When substitutional Si on the Ge site in a freestanding puckered GeSe monolayer is calculated with dielectric-dependent range-separated hybrid r2SCAN, the lowest-energy charge state for a mid-gap Fermi level is 0.00 e, the q_max (stable charge states) is 1 e and the minimum stable charge state is -2 e.

We ran HSE on As_Se point defect in a free-standing Cairo-pentagonal PdSe2 monolayer (remark: a charge is only barely stable) and found that its lowest-energy charge state for a mid-gap Fermi level is 0.00 e, its q_max (stable charge states) is 1 e and its minimum stable charge state is -1 e.